Computed values

formula & space group & functional & result \\
\hline
Fe4CoGe2 & R-3m & DFT (r2SCAN) & mean Fe Bader volume 11.1 Å^3; mean Co Bader volume 11.7 Å^3; mean Ge Bader volume 14.5 Å^3 \\
Pa3Li4NaSe8 & R-3m, rhombohedral & DFT (r2SCAN) & mean Na Bader volume 8.9 Å^3; mean Li Bader volume 4.1 Å^3; mean Pa Bader volume 21.5 Å^3; mean Se Bader volume 36.4 Å^3 \\
Ba2CrN3 & P-1 & DFT (r2SCAN) & mean Ba Bader volume 24.6 Å^3; mean Cr Bader volume 8.4 Å^3; mean N Bader volume 16.7 Å^3 \\
Ga2Cu9Ca3 & Immm, orthorhombic & DFT (r2SCAN) & mean Ca Bader volume 14.5 Å^3; mean Cu Bader volume 17.7 Å^3; mean Ga Bader volume 18.5 Å^3 \\
zinc telluride (ZnTe) & Pmmn, orthorhombic & r²SCAN+rVV10 & mean Zn Bader volume 17.1 Å^3; mean Te Bader volume 42.7 Å^3 \\
BiZn4Au3Sr2 & P-4m2, tetragonal & DFT (r2SCAN) & mean Sr Bader volume 19.8 Å^3; mean Au Bader volume 29.1 Å^3; mean Zn Bader volume 16.9 Å^3; mean Bi Bader volume 30.3 Å^3 \\
SbNS & P2_1/c, monoclinic & r²SCAN+rVV10 & mean Sb Bader volume 30.3 Å^3; mean N Bader volume 18.8 Å^3; mean S Bader volume 32.4 Å^3 \\
Sr2ZnAl2 & C2/m & DFT (r2SCAN) & mean Sr Bader volume 22.1 Å^3; mean Zn Bader volume 27.7 Å^3; mean Al Bader volume 33.0 Å^3 \\